## CuGaMn (10-10) (space group P-62m), 20.1 Å film
vdW-DF-cx results
electron work function: 4.29 eV

## NOSc₂ (0 0 1) (space group C2/c), 8.9 Å film
r2SCAN results
electron work function: 1.64 eV

## CuZnAs (space group F-43m), (110) surface, 6.1 Å film
LDA results
electron work function: 4.90 eV

## Cu₄Pt₃ (1 0 0) (space group I4/mmm), 6.8 Å film
r2SCAN+SOC results
electron work function: 4.72 eV

## Ir₂O₆Y, (11-20) film, about 10 Å thick (on the ordered crystal's own axes)
MS-B86bl results
remark: not the ground state; doubtful
electron work function: 5.31 eV

## Se₆SnTaZr (space group Cm), sheet, 1 layer
vdW-DF-C09 results
remark: doubtful
electron work function: 5.49 eV

## BaIr₄Si₄ (0 0 1) (space group I4/m), 4.1 Å film
LDA results
electron work function: 4.16 eV

## VPtB (space group Cmcm), (100) surface, 9.3 Å film
HSE06 results
electron work function: 4.73 eV

## AlNiYb (10-10) (space group P-62m), 17.1 Å film
HSEsol results
electron work function: 2.78 eV

## Ta3Pd (space group Cmmm), (100) surface, 5.2 Å film
HSE06 results
electron work function: 3.80 eV

## Bi₄CaY₃ (1 1 0) (space group P2/c), 11.2 Å film
optB88-vdW results
electron work function: 4.48 eV

## MgTaRh2 (space group P4/mmm), (110) surface, 6.4 Å film
PBEsol results
electron work function: 4.52 eV

## InPdPtY (1 1 0) (space group F-43m), 11.8 Å film
HSEsol results
electron work function: 3.67 eV

## TiZrTaSe6 (space group R3), sheet, 1 layer
LDA results
electron work function: 5.33 eV

## AlGa₄Ni₅ (1 1 0) (space group P4/mmm), 8.2 Å film
r2SCAN+rVV10 results
electron work function: 4.90 eV

## GaPdRhZn (1 1 0) (space group F-43m), 8.5 Å film
r2SCAN results
electron work function: 4.87 eV

## Al₄Cu (10-11) (space group R-3m), 4.9 Å film
LDA results
electron work function: 4.42 eV

## CrNTa (10-10) (space group P31m), 4.4 Å film
HSE06 results
electron work function: 3.60 eV

## TiMn2Ga3, (100) film, about 8 Å thick ({110} on the underlying tetragonal axes), with Al for the outermost Ga
PBEsol results
electron work function: 4.41 eV

## OTi₃Zn₂ (0 0 1) (space group P4₁32), 5.1 Å film
HISS results
electron work function: 3.73 eV

## C₃Hf₂Ta₂ (0 0 1) (space group C2/m), 15.9 Å film
HSE06 results
electron work function: 3.90 eV

## NiSn (space group P6/mmm), (10-11) surface, 8.3 Å film
r2SCAN+rVV10 results
electron work function: 4.76 eV

## Cu₂TaZn₃ (1 1 0) (space group P4/mmm), 4.0 Å film
HSE06 results
electron work function: 4.27 eV

## Co₂Pt₃ (1 1 0) (space group I4/mmm), 7.6 Å film
PBEsol results
electron work function: 5.32 eV